Crystal  Case  Method  Remark  log10 of the ratio of the uptake rate on Cu(111) to that on SiOCH at 150 °C
bare Cu(111) versus methylated amorphous SiO2 (a model of SiOCH), with 2.8 Si-CH3 and 1.4 OH per nm²  initial uptake of RuO4 after the inhibitor methanesulfonic acid (100 Pa; a full layer wherever it stays), precursor at 10 Pa  transition-state theory on optB88-vdW//r2SCAN+rVV10 (no better than guessing on published processes)  r2SCAN+rVV10 missed its lab check on sticking probabilities; first steps on ideal surfaces, not a film's selectivity; one patch of a glass that a learned potential made; the slab may have a lower form; this approach missed its lab check on selectivity; uptake on Cu(111) is rough; uptake on SiOCH may be too low  -1.5